First-principles data

[r²SCAN+U] (NixZn1−x)2P2O7 (x = 0.75) [C2/m], random substitutional alloy: mean first-shell distance R for Ni–O pairs = 2.04 Å, mean first-shell distance R for Zn–O pairs = 2.03 Å
[r²SCAN+U] YTixAl1−xO3 (x = 0.625) [Pnma], random substitutional alloy: mean first-shell distance R for Ti–O pairs = 2.04 Å, mean first-shell distance R for Al–O pairs = 1.94 Å
[r²SCAN] LaInxSc1−xO3 (x = 0.375) [Pnma], random substitutional alloy: mean first-shell distance R for In–O pairs = 2.16 Å, mean first-shell distance R for Sc–O pairs = 2.11 Å
[r²SCAN] Cr2.25Ta0.75B4 [Immm], random substitutional alloy: mean first-shell distance R for Cr–B pairs = 2.29 Å, mean first-shell distance R for Ta–B pairs = 2.34 Å
[r²SCAN] Ag0.233Cu0.767GaO2 [R-3m], random alloy: mean first-shell distance R for Ag–O pairs = 2.04 Å, mean first-shell distance R for Cu–O pairs = 1.87 Å
[r²SCAN] TaVGaC [P63/mmc], random substitutional alloy: mean first-shell distance R for Ta–C pairs = 2.15 Å, mean first-shell distance R for V–C pairs = 2.05 Å
[r²SCAN] BxNi1−xAs (x = 0.933) [F-43m], random substitutional alloy: mean first-shell distance R for B–As pairs = 2.08 Å, mean first-shell distance R for Ni–As pairs = 2.22 Å
[r²SCAN] Cu2ZnSi0.875Ge0.125S4 [Pmn21], random alloy: mean first-shell distance R for Si–S pairs = 2.15 Å, mean first-shell distance R for Ge–S pairs = 2.24 Å